Computed values

With ωB97X-D3(BJ), we obtain for gaseous GaH2(OEt)⁻ (doublet, anion of: ethoxodihydridogallium) a zero-point energy of 2.209 eV.

Calculations on gaseous C7F8 (name: octafluorotoluene) with ωB97X-D3(BJ) yield a zero-point energy of 1.788 eV.

Calculations on gaseous NH2Br⁺ (doublet, cation of: bromoamine) with ωB97X-D3(BJ) yield a zero-point energy of 0.686 eV.

Calculations on gaseous SiI4⁺ (doublet, rearranged, cation of: silicon tetraiodide) with ωB97X-D3(BJ) yield a zero-point energy of 0.117 eV, a lowest harmonic wavenumber ν̃_min of 52 cm-1 and a highest normal-mode frequency (harmonic) of 505 cm-1.

With ωB97X-D3(BJ), we obtain for gaseous CMe2 (name: dimethylcarbon) (remark: a ground state's spin is unsure) a zero-point energy of 2.074 eV.

With ωB97X-D3(BJ), we obtain for gaseous SnH2(NCMe)⁻ (doublet, in loosely held pieces, anion of: (acetonitrile)dihydridotin) a zero-point energy of 1.522 eV.

With ωB97X-D3(BJ), we obtain for gaseous Fe(PF3)⁻ (quartet, anion of: (trifluorophosphine)iron) a zero-point energy of 0.242 eV, a lowest harmonic wavenumber ν̃_min of 127 cm-1 and a highest normal-mode frequency (harmonic) of 764 cm-1.

With ωB97X-D3(BJ), we obtain for gaseous AlMe3(SMe2) (name: (dimethyl sulfide)trimethylaluminium) a zero-point energy of 5.040 eV.